crystal & space group & system & method & substitution energy [eV] \\
\hline
stannite copper cobalt tin selenide & - & vanadium replacing Sn, 1/4 substitution & PBEsol & 0.1 \\
tungsten monoboride & C2/c & F replacing B (F_B), 1/14 substitution & r²SCAN & 1.7 \\
PdSn4 & C2/m & Sb replacing Sn (Sb_Sn) (site 3 of 3), 1/24 substitution & HSE06 & 0.1 \\
La3Pd4Ge4 & C2/m & Si replacing Ge (Si_Ge) (5-fold site), 1/12 substitution & PBEsol & -0.2 \\